Computed values

Compound & Symmetry & System & Functional & Remark & Result \\
\hline
sodium lutetium sulfide & R$\bar{3}$m, rhombohedral & Cd dopant on a Na site (CdNa), 1 in every 7 substituted & PBE+D3 & doubtful: it includes the strain energy of another functional's geometry & substitution energy 2.89 eV \\
Ge5STe4 & Cm & neutral Te vacancy (site 4 of 4), 30-atom cell & HSE06@PBE & doubtful & calculated largest energy gap near the Fermi level 0.352 eV \\
AlB2-type HfB2 & P6/mmm & - & PBEsol & - & density of states within about 0.4 eV of the Fermi energy 0.091 states/eV per atom \\
YScTa$_{2}$O$_{8}$ & P2, monoclinic & Nb dopant on a Ta site (NbTa) (site 1 of 2), 1 in every 4 substituted & HSE06 & - & calculated largest energy gap near the Fermi level 5.321 eV; calculated energy gap between occupied and unoccupied states 5.321 eV \\
ordered ZnS$_{0.2}$Se$_{0.8}$ & Cm, monoclinic & neutral missing Zn atom (VZn) (site 5 of 5), 30-atom simulation cell, with respect to the elemental phases & LDA & doubtful: it includes the strain energy of another functional's geometry & E$_{form}$ 3.56 eV \\
CdZn$_{2}$Se$_{3}$ & P3m1, trigonal & - & LDA & - & calculated E$_{g}$^dir 0.716 eV \\
anatase hafnium oxide & - & neutral missing Hf atom (VHf), calculated in a cell of 30 atoms & rSCAN & - & total magnetic moment per cell 4 μB; largest atomic spin magnetic moment 0.624 μB \\
In2GaAlO6 & R3 & Sn substituting for Ga, 1 in 4 & PBEsol & - & a 5.283 angstrom; c 13.85 angstrom; ⟨d⟩ from the doped site to its 6 NNs 2.118 angstrom; relative change in volume per atom 2.493 % \\